Simulation summary

SiO2-covered Si3N4, O vacancy (charge -1; spin moment 1 μB; 2.7 Å into the amorphous SiO2 from the interface; nearest its centre are Si at 1.7 Å, Si at 1.7 Å and O at 2.6 Å) in a stack | PBEsol on HSE06 geometries (remark: atoms' shifts narrowly missed their lab check; one small model of the interface) | initial-state O 1s XPS shift produced by the defect at a single atomic site 3.3 Å from its center -0.50 eV | initial-state Si 2p XPS shift produced by the defect at a single atomic site 3.5 Å from its center -0.92 eV | initial-state O 1s XPS shift produced by the defect at a single atomic site 3.5 Å from its center -0.80 eV | defect-induced initial-state Si 2p binding-energy shift for one atom 3.6 Å from the defect center (lower-valued of 2 site types at that distance) -1.05 eV | defect-induced ΔEB(Si 2p) (initial state, one atom 3.6 Å from the defect center, higher of 2 distinct values there) -0.74 eV | defect-induced initial-state O 1s binding-energy shift for one atom 3.7 Å from the defect center (lower-valued of 2 site types at that distance) -0.82 eV
amorphous InGa3Zn2O8 with an amorphous HfO2 overlayer, O vacancy with added N (charge +1; 6.7 Å into the amorphous InGa3Zn2O8 from the interface; nearest its centre are N at 0.0 Å, O at 1.5 Å and Ga at 2.0 Å) in a stack | PBEsol on HSE06 geometries (remark: atoms' shifts narrowly missed their lab check; one small model of the interface; includes a wider rearrangement of the stack) | initial-state O 1s XPS shift produced by the defect at a single atomic site 1.5 Å from its center 2.11 eV | defect-induced initial-state Ga 2p binding-energy shift for one atom 2.0 Å from the defect center (lower-valued of 2 site types at that distance) 0.16 eV | defect-induced ΔEB(Ga 2p) (initial state, one atom 2.0 Å from the defect center, higher of 2 distinct values there) 0.31 eV | initial-state In 3d XPS shift produced by the defect at a single atomic site 2.3 Å from its center 0.15 eV | initial-state Ga 2p XPS shift produced by the defect at a single atomic site 2.8 Å from its center 0.36 eV | initial-state O 1s XPS shift produced by the defect at a single atomic site 2.9 Å from its center 0.19 eV
film of HfO2 on SiO2-covered Si(110), interstitial H (charge +1; 1.5 Å into the amorphous SiO2 from the SiO2/HfO2 interface nearest the channel's lower face; nearest its centre are H at 0.0 Å, O at 1.0 Å and Si at 2.2 Å) in a stack | PBEsol on HSE06 geometries (remark: atoms' shifts narrowly missed their lab check; one small model of the interface) | initial-state O 1s XPS shift produced by the defect at a single atomic site 1.0 Å from its center 2.93 eV | initial-state Si 2p XPS shift produced by the defect at a single atomic site 2.2 Å from its center 1.20 eV | initial-state O 1s XPS shift produced by the defect at a single atomic site 2.3 Å from its center 0.65 eV | initial-state O 1s XPS shift produced by the defect at a single atomic site 2.7 Å from its center 0.84 eV | initial-state Hf 4f XPS shift produced by the defect at a single atomic site 2.7 Å from its center 1.02 eV | initial-state O 1s XPS shift produced by the defect at a single atomic site 2.9 Å from its center 0.49 eV
amorphous In3GaZn2O8 with an amorphous Al2O3 overlayer, O vacancy (charge +2; 4.2 Å into the amorphous Al2O3 from the interface; nearest its centre are O at 1.9 Å, Al at 2.1 Å and Al at 2.3 Å) in a stack | PBEsol on HSE06 geometries (remark: atoms' shifts narrowly missed their lab check; one small model of the interface; includes a wider rearrangement of the stack) | initial-state O 1s XPS shift produced by the defect at a single atomic site 1.9 Å from its center -0.33 eV | initial-state Al 2p XPS shift produced by the defect at a single atomic site 2.1 Å from its center -0.12 eV | initial-state Al 2p XPS shift produced by the defect at a single atomic site 2.3 Å from its center 0.60 eV | defect-induced initial-state O 1s binding-energy shift for one atom 2.4 Å from the defect center (lower-valued of 2 site types at that distance) 0.60 eV | defect-induced ΔEB(O 1s) (initial state, one atom 2.4 Å from the defect center, higher of 2 distinct values there) 0.98 eV | initial-state Al 2p XPS shift produced by the defect at a single atomic site 2.7 Å from its center 0.37 eV